* Mo (110), bare, bis(diethylamino)silane adsorbed on a full inhibitor layer of aniline (bound by aniline → C6H6N* + ½ H2; 2.6 per nm²), 1.54 nm² surface unit cell: r2SCAN+rVV10 min. d(H···H) between adsorbate and inhibitor 2.25 Å, precursor Si height relative to the top of the undisturbed layer (highest heavy atom) 3.4 Å, Bader charge of the adsorbate -0.01 e